- GeAs (space group Fm-3m): G₀W₀@r2SCAN hot-electron lifetime at 2 eV (G0W0) 16.7 fs, electron λ_inel (2 eV, G₀W₀) 20.3 nm, electron λ_inel (5 eV, G₀W₀) 4.9 nm, G0W0 hole lifetime at 2 eV 6.8 fs, hole λ_inel (2 eV, G₀W₀) 8.5 nm
- TlIn4 intermetallic (space group I4/m), start: r²SCAN: G₀W₀@r2SCAN hot-electron lifetime at 2 eV (G0W0) 10.8 fs, electron λ_inel (2 eV, G₀W₀) 15.4 nm, G0W0 hole lifetime at 2 eV 9.4 fs, hole λ_inel (2 eV, G₀W₀) 9.3 nm, electron λ_inel (5 eV, G₀W₀) 3.4 nm
- Ir2Si (iridium silicide) (space group Fm-3m): G₀W₀@r2SCAN hot-electron lifetime at 2 eV (G0W0) 7.3 fs, electron λ_inel (2 eV, G₀W₀) 7.2 nm, electron λ_inel (5 eV, G₀W₀) 2.7 nm, G0W0 hole lifetime at 2 eV 2.6 fs, hole λ_inel (2 eV, G₀W₀) 1.0 nm
- Ga2Ge2As (space group I4_1/amd), start: r²SCAN: G₀W₀@r2SCAN hot-electron lifetime at 2 eV (G0W0) 10.3 fs, electron λ_inel (2 eV, G₀W₀) 5.4 nm, G0W0 hole lifetime at 2 eV 3.3 fs, hole λ_inel (2 eV, G₀W₀) 1.7 nm, electron λ_inel (5 eV, G₀W₀) 2.2 nm
- Sb2As (space group P-3m1): G₀W₀@r2SCAN hot-electron lifetime at 2 eV (G0W0) 8.2 fs, electron λ_inel (2 eV, G₀W₀) 11.7 nm, electron λ_inel (5 eV, G₀W₀) 2.8 nm, G0W0 hole lifetime at 2 eV 9.5 fs, hole λ_inel (2 eV, G₀W₀) 11.0 nm
- LiCu12Al16 intermetallic (space group I-43m), start: r²SCAN: G₀W₀@r2SCAN hot-electron lifetime at 2 eV (G0W0) 13.3 fs, electron λ_inel (2 eV, G₀W₀) 7.1 nm, G0W0 hole lifetime at 2 eV 13.1 fs, hole λ_inel (2 eV, G₀W₀) 6.2 nm, electron λ_inel (5 eV, G₀W₀) 1.8 nm
- TiPd3 (space group I4/mmm), start: r²SCAN: G₀W₀@r2SCAN hot-electron lifetime at 2 eV (G0W0) 4.8 fs, electron λ_inel (2 eV, G₀W₀) 1.0 nm, G0W0 hole lifetime at 2 eV 5.6 fs, hole λ_inel (2 eV, G₀W₀) 1.4 nm, electron λ_inel (5 eV, G₀W₀) 1.3 nm
- Mg2Cu6Si3 (space group Ibam), start: r²SCAN: G₀W₀@r2SCAN hot-electron lifetime at 2 eV (G0W0) 12.5 fs, electron λ_inel (2 eV, G₀W₀) 7.2 nm, G0W0 hole lifetime at 2 eV 17.9 fs, hole λ_inel (2 eV, G₀W₀) 2.9 nm, electron λ_inel (5 eV, G₀W₀) 1.7 nm
- BiScSe (space group P4/nmm): G₀W₀@r2SCAN hot-electron lifetime at 2 eV (G0W0) 2.2 fs, electron λ_inel (2 eV, G₀W₀) 0.6 nm, electron λ_inel (5 eV, G₀W₀) 0.7 nm, G0W0 hole lifetime at 2 eV 8.8 fs, hole λ_inel (2 eV, G₀W₀) 4.9 nm
- MoON (space group Pmmn): G₀W₀@r2SCAN hot-electron lifetime at 2 eV (G0W0) 2.1 fs, electron λ_inel (2 eV, G₀W₀) 0.5 nm, electron λ_inel (5 eV, G₀W₀) 0.8 nm, G0W0 hole lifetime at 2 eV 9.0 fs, hole λ_inel (2 eV, G₀W₀) 2.1 nm
- Bi3Te4 (space group R-3m), start: r²SCAN: G₀W₀@r2SCAN hot-electron lifetime at 2 eV (G0W0) 4.8 fs, electron λ_inel (2 eV, G₀W₀) 3.4 nm, G0W0 hole lifetime at 2 eV 14.1 fs, hole λ_inel (2 eV, G₀W₀) 9.6 nm, electron λ_inel (5 eV, G₀W₀) 2.4 nm
- ordered IrGe0.25Si0.75 (space group Pm), start: r²SCAN: G₀W₀@r2SCAN hot-electron lifetime at 2 eV (G0W0) 10.0 fs, electron λ_inel (2 eV, G₀W₀) 4.9 nm, G0W0 hole lifetime at 2 eV 4.3 fs, hole λ_inel (2 eV, G₀W₀) 1.2 nm, electron λ_inel (5 eV, G₀W₀) 2.0 nm